Simulation summary

vanadium ruthenium germanide V<sub>2</sub>RuGe (P2<sub>1</sub>/m) by r²SCAN -> quadrupole coupling size (Ge) 14.3 MHz, highest NQR line (Ge) 2.28 MHz
Rb<sub>3</sub>LaSb<sub>2</sub>Te<sub>6</sub> (C2/m) by r²SCAN+rVV10 -> quadrupole coupling size (Sb) 24.0 MHz, highest NQR line (Sb) 7.21 MHz
Ti<sub>2</sub>Nb<sub>3</sub>Cu<sub>2</sub> intermetallic (C2/m) by r²SCAN -> quadrupole coupling size (Cu) 9.61 MHz, highest NQR line (Cu) 5.48 MHz
SrIrGa intermetallic (C2/m) by r²SCAN -> quadrupole coupling size (Ga) 24.7 MHz, highest NQR line (Ga) 13.3 MHz
ordered Ba<sub>0.5</sub>Ca<sub>0.5</sub>Au (P6<sub>3</sub>/mmc) by r²SCAN -> quadrupole coupling size (Ca) 4.21 MHz, highest NQR line (Ca) 0.901 MHz
hafnium tantalum boride HfTa<sub>5</sub>B<sub>4</sub> (P4/m) by r²SCAN -> quadrupole coupling size (B) 0.190 MHz, highest NQR line (B) 0.108 MHz
Sr<sub>2</sub>Pd<sub>3</sub>Zn<sub>4</sub>Al intermetallic (P-4m2) by r²SCAN -> quadrupole coupling size (Al) 3.20 MHz, highest NQR line (Al) 0.961 MHz
MgZr<sub>2</sub>Ti intermetallic (P4/mmm) by r²SCAN -> quadrupole coupling size (Zr) 16.5 MHz, highest NQR line (Zr) 4.96 MHz, field gradient Vzz (Ti) -0.08 ×10²¹ V/m², field gradient's asymmetry (Ti) 0.00, quadrupole coupling size (Ti) 0.458 MHz, highest NQR line (Ti) 0.098 MHz
calcium platinum indium silicide Ca<sub>2</sub>Pt<sub>3</sub>InSi<sub>4</sub> (P-4m2) by r²SCAN -> quadrupole coupling size (In) 141 MHz, highest NQR line (In) 23.5 MHz
ThTe2I2 (C2/m) by r²SCAN+rVV10 -> quadrupole coupling size (I) 262 MHz, highest NQR line (I) 71.0 MHz
Ti<sub>2</sub>NiAl intermetallic (I4/mmm) by r²SCAN -> quadrupole coupling size (Al) 0.268 MHz, highest NQR line (Al) 0.080 MHz
Sc<sub>2</sub>Rh<sub>5</sub>B<sub>2</sub>P (P4/mbm) by r²SCAN -> quadrupole coupling size (B) 0.515 MHz, highest NQR line (B) 0.258 MHz
cobalt platinum arsenide CoPt<sub>5</sub>As (P4/mmm) by r²SCAN -> quadrupole coupling size (As) 22.4 MHz, highest NQR line (As) 11.2 MHz
MoNiIr intermetallic (Imm2) by r²SCAN -> quadrupole coupling size (Ni) 4.04 MHz, highest NQR line (Ni) 2.15 MHz
LaCu2Al5 (Immm) by r²SCAN -> quadrupole coupling size (Cu) 5.02 MHz, highest NQR line (Cu) 2.70 MHz
NaCuHfSeS<sub>2</sub> (Cmcm) by r²SCAN -> quadrupole coupling size (Cu) 6.84 MHz, highest NQR line (Cu) 3.50 MHz, field gradient Vzz (Hf) 13.6 ×10²¹ V/m², field gradient's asymmetry (Hf) 0.15, quadrupole coupling size (Hf) 1109 MHz, highest NQR line (Hf) 237 MHz
strontium palladium arsenide SrPd<sub>3</sub>As (P4/nmm) by r²SCAN -> quadrupole coupling size (As) 2.23 MHz, highest NQR line (As) 1.11 MHz
TiRh<sub>3</sub>Al<sub>2</sub> intermetallic (P4/mmm) by r²SCAN -> quadrupole coupling size (Al) 1.29 MHz, highest NQR line (Al) 0.387 MHz
BaBSe<sub>3</sub> (C2/m) by r²SCAN+rVV10 -> quadrupole coupling size (B) 2.07 MHz, highest NQR line (B) 1.08 MHz
CuCrTiSe4 (Imma) by r²SCAN -> quadrupole coupling size (Cr) 3.68 MHz, highest NQR line (Cr) 2.02 MHz, field gradient Vzz (Ti) 1.30 ×10²¹ V/m², field gradient's asymmetry (Ti) 0.53, quadrupole coupling size (Ti) 7.74 MHz, highest NQR line (Ti) 1.61 MHz
C<sub>14</sub>H<sub>13</sub>BrN<sub>2</sub>OS (P-1) by r²SCAN+rVV10 -> quadrupole coupling size (S) 34.3 MHz, highest NQR line (S) 18.3 MHz, field gradient Vzz (Br) 74.5 ×10²¹ V/m², field gradient's asymmetry (Br) 0.06, quadrupole coupling size (Br) 556 MHz, highest NQR line (Br) 278 MHz
scandium ruthenium germanide ScRu<sub>4</sub>Ge<sub>3</sub> (I4/mmm) by r²SCAN -> quadrupole coupling size (Ru) 14.8 MHz, highest NQR line (Ru) 4.26 MHz
Na2Ca3Ta2O9 (R32) by r²SCAN -> quadrupole coupling size (Ta) 1860 MHz, highest NQR line (Ta) 399 MHz
LaInPO (R-3m) by r²SCAN -> quadrupole coupling size (In) 188 MHz, highest NQR line (In) 31.3 MHz, field gradient Vzz (P) -2.65 ×10²¹ V/m², field gradient's asymmetry (P) 0.00, field gradient Vzz (O) -0.81 ×10²¹ V/m², field gradient's asymmetry (O) 0.00
niobium vanadium antimonide Nb<sub>2</sub>VSb (Ama2) by r²SCAN -> quadrupole coupling size (Sb) 39.4 MHz, highest NQR line (Sb) 11.7 MHz
cobalt chromium tungsten oxide CoCrWO<sub>6</sub> (P4<sub>2</sub>nm) by r²SCAN+U -> quadrupole coupling size (Cr) 1.52 MHz, highest NQR line (Cr) 0.843 MHz, field gradient Vzz (W) -11.2 ×10²¹ V/m², field gradient's asymmetry (W) 0.36
Sc<sub>3</sub>O<sub>2</sub>S<sub>2</sub> (C2/m) by r²SCAN -> quadrupole coupling size (S) 1.62 MHz, highest NQR line (S) 0.859 MHz
barium manganese tin selenide BaMnSn<sub>2</sub>Se<sub>4</sub> (Cmcm) by r²SCAN+rVV10 -> quadrupole coupling size (Mn) 4.20 MHz, highest NQR line (Mn) 1.23 MHz, field gradient Vzz (Sn) 2.95 ×10²¹ V/m², field gradient's asymmetry (Sn) 0.29
C<sub>13</sub>H<sub>8</sub>Cu<sub>2</sub>N<sub>2</sub>O<sub>5</sub> (C2/c) by r²SCAN+rVV10 -> quadrupole coupling size (Cu) 35.7 MHz, highest NQR line (Cu) 18.0 MHz
Sc4NiZn2Ga (R-3m) by r²SCAN -> quadrupole coupling size (Zn) 2.07 MHz, highest NQR line (Zn) 0.621 MHz, field gradient Vzz (Ga) -1.40 ×10²¹ V/m², field gradient's asymmetry (Ga) 0.00, quadrupole coupling size (Ga) 5.78 MHz, highest NQR line (Ga) 2.89 MHz
Zr2TiS4 (C2/m) by r²SCAN -> quadrupole coupling size (Ti) 28.9 MHz, highest NQR line (Ti) 5.71 MHz
Ba2SrB18 (P4/mmm) by r²SCAN -> quadrupole coupling size (Sr) 0.302 MHz, highest NQR line (Sr) 0.050 MHz